Calculated properties

Within r2SCAN+D3(BJ), a 2D sheet of monoclinic In4S2SeTe [No. 6] (2 layers thick) (remark: doubtful) is found to have an E_vac − E_CBM of 4.1 eV.
Experimentally, O3Y2 (Ia-3) has an electron affinity of 1.84 eV. A (11-20) slab of A-type O3Y2 (3.6 Å thick film) was studied in DFT (LDA), where its E_vac − E_CBM equals 2.0 eV.
In experiments on SiO2 (phase not stated), the electron affinity is 0.9 eV. The (0001) surface of α-quartz SiO2 [P3221] (7.3 Å film) was studied in HSE06@PBE, where its E_vac − E_CBM equals 4.3 eV.
Within DFT (r2SCAN), a (010) slab of orthorhombic O4SiTi [No. 26] (15.3 Å thick film) is found to have an E_vac − E_CBM of 3.3 eV.
Within DFT (r2SCAN), a 2D sheet of rhombohedral CdSSeSn [No. 160] (3 layers thick) (remark: doubtful) is found to have an E_vac − E_CBM of 4.3 eV.
Within rev-vdW-DF2, a 2D sheet of orthorhombic HO2Sc [No. 36] (3 layers thick) (remark: doubtful) is found to have an E_vac − E_CBM of 1.5 eV.
Within PBE+D3, a (110) slab of zinc-blende CSn (3.6 Å thick hydrogen-passivated film) is found to have an E_vac − E_CBM of 2.0 eV.
Within DFT (PBE), a 2D sheet of hexagonal HfS2 [No. 186] (2 layers thick) is found to have an E_vac − E_CBM of 5.3 eV.